crystal; space group; case; theory; remark; result
LaCl3⁻ + PH3 channel of dissociative attachment to LaCl3(PH3) in the gas phase; -; -; ωB97M-V//ωB97X-D3(BJ); not checked against measurements; minimum energy thermochemically required for the reaction at 0 K -0.72 eV
wurtzite Al0.67Sc0.33N(0001) capacitor with N-terminated WN(0001) electrodes under short-circuit boundary conditions; -; 8 cation layers, cation-ordered alloy with the minority species in zigzag chains, NiAs-structured WN strained into lattice match with the film, sharp-interface monodomain model; PBEsol in Quantum ESPRESSO on r2SCAN+rVV10 geometries; "not checked against measurements; an electrode reconstructed; a band edge is near the Fermi level in r2SCAN+rVV10, so carriers may spill into the film"; out-of-plane electric field Ez inside the film (negative if antiparallel to P) 2.1 MV/cm
tetragonal Ru2YSi2; I4/mmm, #139; r2SCAN lattice parameters and atomic positions; r2SCAN + Boltzmann transport with a constant mean free path; this method missed its lab check; "ordinary Hall coefficient R0 at 295 K in a weak field parallel to a (negative for electron-like carriers) 2.03 ×10⁻¹⁰ m³/C; weak-field ordinary Hall constant at 295 K for a c-axis field (positive if hole-like) 1.09 ×10⁻¹⁰ m³/C; orientation-averaged normal Hall coefficient at 295 K (low field, negative for n-type conduction) 1.72 ×10⁻¹⁰ m³/C"
hydroxylated α-cristobalite SiO2(101) (single silanols, 4.9 OH/nm²); -; "surface O atom (bonded to Si, and to Hf of the adsorbate; 0.4 Å below the adsorbate-free surface's top heavy atom) beside the adsorbed product of the step O-Hf(NEt2)3* + H → O-Hf(NEt2)2(NEtCHMe)* + H2 (earlier: Hf(NEt2)4 binds at O-H and loses NEt2 as HNEt2), adsorbed at an areal density of 0.61/nm²"; r2SCAN ΔSCF on r2SCAN+rVV10 geometries; "its lab check passed, but had no case like this; the product may have lower forms"; "O 1s XPS binding energy referred to the vacuum level of the surface before adsorption and calibrated to a single measured peak 536.31 eV; O 1s binding energy shift relative to the substrate peak -1.66 eV; O 1s CLS in the initial-state approximation, relative to the substrate peak -0.90 eV; core-hole screening contribution to the O 1s BE shift relative to the substrate signal -0.76 eV"
oxygen at the asymmetric Σ75 (3 -4 0)/(2 -11 10) grain boundary with 52.2° misorientation in body-centered cubic tungsten; -; putative ground state, 2.66 solutes/nm²; r²SCAN; "the solute changed the boundary's structure; a lower structure may exist"; "shortest O–W interatomic distance 2.02 Å; average net Bader charge per O solute atom -1.23 e; average volume of Voronoi cells centered on O solute atoms 11.7 Å^3"
InP (F-43m) with C on 3.7% of the P sites (7.3×10²⁰ cm⁻³); -; periodic array of neutral dopants, at the undoped r2SCAN+rVV10 lattice; r²SCAN; not checked against measurements; change in the hole Fermi energy due to spin-orbit coupling (measured down from the valence band edge, rigid-band undoped host, same hole count) 0.027 eV
amorphous oxide of In and Zn in the atomic ratio 1:2; -; "O atom (bonded to 2 In and 2 Zn; 3.27 Å from the defect) at an O vacancy (charge 0; the missing O was bonded to 2 In and 2 Zn; nearest metals In at 1.5 Å, Zn at 1.9 Å, In at 2.6 Å, Zn at 3.0 Å and Zn at 3.0 Å)"; r²SCAN; "such values missed their lab check; a learned potential made the glass"; "C_Q(¹⁷O) -3.16 MHz; ηQ 0.77"
one F atom replacing one O atom in amorphous In-Ga-Zn oxide (In:Ga:Zn atomic ratio 3:1:2); -; average over sites; HSE06; "a learned potential made the glass; not checked against measurements; the sites that gave a value needn't be typical"; "energy of reaction of ½F2 with the oxygen vacancy of charge 0 to give a filled site of charge +1 (Fermi level at the bottom of the conduction band, negative if energetically favourable) -4.36 eV; energy of reaction of ½F2 with the oxygen vacancy of charge +2 to give a filled site of charge +1 (Fermi level at the bottom of the conduction band, negative if energetically favourable) -4.27 eV"
low-density a-InGaZnO4 model with ρ = 5.53 g·cm⁻³; -; "O atom (bonded to 2 Ga and 1 Zn; 2.46 Å from the defect) at an O vacancy holding one H (charge -1; as H on metal; the missing O was bonded to 2 In and 1 Ga; nearest metals In at 1.4 Å, In at 2.1 Å, Ga at 2.7 Å, Ga at 3.2 Å and Zn at 3.2 Å)"; HSE06 on r2SCAN geometries; "such values missed their lab check; a learned potential made the glass; it may ionize in a larger cell; metals trap two of the electrons, and in HSE06 such forms are almost never as stable as charge +1"; C_Q(¹⁷O) -4.17 MHz
amorphous mixed oxide of indium, gallium and zinc in the atomic proportions 4:2:3; -; "Zn atom (bonded to 5 O; 3.54 Å from the defect) at interstitial H (charge +1; as a hydroxyl; nearest metals In at 2.6 Å, In at 2.7 Å, Zn at 2.9 Å, In at 3.2 Å and In at 3.3 Å)"; r²SCAN; "not checked against measurements; a learned potential made the glass; without the cell's charged background, about 0.2 eV higher per unit of positive charge; with the core hole its sign may differ"; "Zn 1s binding energy shift without final-state effects, relative to the Zn average in the defect-free film -0.06 eV; change in the atom's initial-state Zn 1s binding energy on introducing the defect 0.04 eV"
Pt6 cluster on Mo(110); -; lowest total energy among the structures sampled, no cluster-surface reaction; GGA-PBEsol; the same calculation in r2SCAN+rVV10 missed its lab check; "energy gain per atom on clustering of isolated adatoms (positive if clustering is favorable) 0.23 eV; reaction energy for cluster(N) → cluster(N−1) + isolated adatom, all adsorbed 0.32 eV; excess energy per atom relative to the bulk metal -0.72 eV; fragmentation energy into adsorbed clusters of 4 and 2 atoms 0.56 eV; fragmentation energy into adsorbed clusters of 3 and 3 atoms 0.59 eV"
monoclinic hafnia; -; Hf self-interstitial, charge state +2; r²SCAN; -; "Bader charge of one Hf atom 2.8 Å from the defect center 2.48 e; Bader charge of one Hf atom 2.9 Å from the defect center 2.57 e; Bader charge of one Hf atom 3.0 Å from the defect center 2.59 e; Bader charge of one O atom 3.1 Å from the defect center -1.36 e; mean Bader charge on 2 Hf atoms at 3.2 Å from the defect centre 2.64 e; Bader charge of one O atom 3.4 Å from the defect center -1.35 e"